Calculated properties

Formula	Space group	Case	Functional	V/N [Å^3/atom]
Zr4CN3	Pm-3m, cubic	at p = 7.5 GPa	PET-MAD-S 1.6 (machine-learned potential)	12.0